Calculated properties

1. clean Ru(0001) vs. amorphous HfO2 with 6.7 OH/nm², initial uptake of (2,4-dimethylpentadienyl)(ethylcyclopentadienyl)ruthenium with no inhibitor, precursor partial pressure 10 Pa: transition-state theory on r2SCAN+rVV10 (no better than guessing on published processes) (remark: this method missed its lab check on sticking probabilities; first steps on ideal surfaces, not a film's selectivity; one patch of a glass that a learned potential made; this approach missed its lab check on selectivity; uptake on Ru(0001) may be too high) log10 uptake rate on Ru(0001) minus log10 uptake rate on HfO2 at 250 °C 6.2, log10 uptake rate on Ru(0001) minus log10 uptake rate on HfO2 at 350 °C 6.2